Calculated properties

crystal & space group & theory & result \\
\hline
MoRuSi & No. 62 & r2SCAN & density 8.94 g/cm³; energy above the convex hull of competing phases 55 meV per atom; cohesive energy per atom 5.93 eV per atom; total density of states (TDOS) at E_F 0.50 per eV per atom \\
Ni2Pt9CuZn3Al & No. 123 & r2SCAN & calculated bandgap energy 0.00 eV \\